With optB88-vdW, we obtain for Ge at the Si position in α-WSi2 (on 1 of 18 sublattice sites) (remark: doubtful: it includes the strain energy of another functional's geometry) a substitution energy of 0.68 eV.

With PET-OMAD-S (machine-learned potential), we obtain for Bi at the Te position in hexagonal TaMo3S6Te2 [P-6m2, No. 187] (on 1 of 6 sublattice sites) (remark: doubtful: it includes the strain energy of another functional's geometry) a substitution energy of 0.73 eV.

With MACE-MPA-0 (machine-learned potential), we obtain for Pb at the Ga position in trigonal aluminum indium gallium antimonide (Al2InGa3Sb6) [P31m, No. 157] (on 1 of 9 sublattice sites) a substitution energy of 0.76 eV.

With PBE+D3(BJ), we obtain for O at the N position (site 2 of 4) in orthorhombic indium gallium nitride (In5GaN6) [Pmm2, No. 25] (on 1 of 12 sublattice sites) (remark: doubtful: it includes the strain energy of another functional's geometry) a substitution energy of -2.12 eV.

With MACE-MPA-0 (machine-learned potential), we obtain for Sn at the Si position (next to 4 Co, 2 Ni and 2 Si) in orthorhombic cobalt nickel silicide (CoNiSi2) [Pmc21, No. 26] (on 1 of 16 sublattice sites) a substitution energy of 1.62 eV.

Calculations on Br substituting for Se (site 3 of 4) in Hf3TiSe8 [P2/m] (1 in 16) with SevenNet-l3i5 (machine-learned potential) (remark: doubtful: it includes the strain energy of another functional's geometry) yield a substitution energy of -0.27 eV.

Calculations on As at the Se position (site 1 of 2) in trigonal HfSeS [P-3m1, No. 164] (on 1 of 16 sublattice sites) with r2SCAN+D3(BJ) yield a substitution energy of 2.29 eV.

Calculations on Ti at the Ga position in rhombohedral lithium gallium telluride (LiGaTe2) [R3m, No. 160] (on 1 of 7 sublattice sites) with DFT-PBE (remark: doubtful: it includes the strain energy of another functional's geometry) yield a substitution energy of -0.06 eV.